{"compound": "hydrogen-passivated germanium (110) surface outside the reaction site", "system": "reaction SnCl4(g) → SnCl3* + Cl* (dissociative adsorption) at two bonded surface atoms (bare Ge and bare Ge), 1.36 nm² cell", "method": "r²SCAN+rVV10", "d_Sn-Ge (new bond, final state) [Å]": 2.67, "d_Cl-Ge (new bond, final state) [Å]": 2.19}
{"compound": "silicon (001)-2x1 passivated with hydrogen except at the sites involved", "system": "reaction SnCl2(g) → SnCl2* (addition to dangling bonds; the Sn atom bridges the two sites) at the two atoms of one dimer (bare Ge and bare Ge), 2.36 nm² cell", "method": "r²SCAN+rVV10", "length of the new Sn-Ge bond in the product (shorter of two) [Å]": 2.63, "length of the new Sn-Ge bond in the product (longer of two) [Å]": 2.64}